Computed values

Compound; Space group; Case; Functional; Remark; Result; lab value
Zr2TaFe; P4mm; (110)-oriented surface, d_slab = 8.8 Å; DFT-HSE06; doubtful: it includes the strain energy of another functional's geometry; specific surface energy 1.76 J m⁻²; -
LaAg8Cu4; C2/m; Pt_Ag (14-fold site), substitution level 1/16; DFT-PBEsol; -; substitutional energy -0.59 eV; -
CoPt6Sn; P4/mmm; neutral Co_Sn, 32-atom host supercell; DFT-r2SCAN; doubtful; net spin magnetic moment per cell 3.439 μ_B; -
Y2Pt2Ga; P4/mbm; -; TM; -; average DOS within approximately ±0.4 eV of the Fermi level 0.656 states/eV per atom; -
CsNaTiO3; Cmcm; -; RS-DDH; -; "calculated width of the largest electronic gap close to EF 6.384 eV; calculated energy gap between occupied and unoccupied states 6.384 eV"; -
Sc6IrSb2; P-62m; -; PET-OMAD-S (machine-learned potential); -; volume 21.6 Å³/atom; -
Ba4PI5; C2/m; -; DFT-PBEsol; without LO-TO splitting; ω_max(Γ) 191 cm^-1; -
ordered PbS0.6Se0.2Te0.2; Imm2; neutral Se_i, 30-atom host supercell; DFT-HSE06; -; "calculated width of the largest electronic gap close to EF 0.948 eV; calculated energy gap between occupied and unoccupied states 0.948 eV"; -
TaReSi; P31m; neutral Re_Si (6-fold site), 27-atom simulation cell, with respect to the elemental phases; PET-OMat-S (machine-learned potential); -; defect formation enthalpy ΔHf 2.41 eV; -
Ni3Cu2Al; P-3m1; -; EAM (force field); without LO-TO splitting; ω_max(Γ) 339 cm^-1; -
BaScAuSe3; P21/m; -; DFT-r2SCAN; -; average electron effective mass 0.29 mₑ; -
Ag2SnTiS4; Pmn21; (010)-oriented surface, d_slab = 13.1 Å; DFT-HSE06; -; "mean NN distance 2.373 Å; extent of the slab's atomic coordinates along the surface normal 11.10 Å; shortest interatomic contact 2.220 Å"; -
Ga6P4SbAs; C222; neutral P_Ga (next to 4 P), 48-atom host supercell; DFT-HSE06; -; "average outward displacement of the defect's nearest neighbors 0.050 Å; largest atomic shift in the host crystal 0.104 Å"; -
ScAgZn2; Fm-3m; (110)-oriented surface, d_slab = 4.5 Å; DFT-PBEsol; -; work function φ 4.13 eV; -
HfWSi2C4; P3m1; -; PET-MAD-S 1.6 (machine-learned potential); doubtful: the cell is unstable against strain in DFT; "elastic stiffness c44 49.79 GPa; Poisson's ratio (Hill) 0.310; longitudinal acoustic velocity (polycrystalline average) 6.303 km s⁻¹; vt (polycrystal) 3.307 km s⁻¹; Debye temperature derived from elastic moduli 477.5 K"; -
zinc-blende copper(I) iodide; -; (110)-oriented surface, d_slab = 12.6 Å; DFT-PBEsol; -; calculated lowest direct bandgap 1.554 eV; bulk CuI (γ, zincblende, F-43m): band gap = 3.12 eV (0 K, direct)